CaMg4Zn2 [Cmmm] | r2SCAN meta-GGA | hyperbolic bandwidth 0.00 eV | average interband contribution to Im(ε) in the 800–2500 nm range 35
Na4AuSn [Fmmm], 119Sn Mössbauer spectrum | r2SCAN meta-GGA | isomer shift at Sn nuclei (CaSnO3 or SnO2 standard) 2.14 mm/s | Sn Mössbauer ΔEQ -0.62 mm/s | principal EFG component Vzz at the Sn site 7.44 ×10²¹ V/m² | quadrupole asymmetry parameter for tin 0.18
Cs6RaI8 [R-3] | r2SCAN+rVV10 | average volume per atom 54.4 Å^3/atom
Sc2HfAs3 [I4/mmm] | r2SCAN meta-GGA | interband ε2 at 0.5 eV 6.8 | interband ε2 at 0.75 eV 6.8 | interband ε2 at 1 eV 6.9 | interband ε2 at 1.25 eV 8.1 | interband ε2 at 1.5 eV 7.7 | interband ε2 at 2 eV 10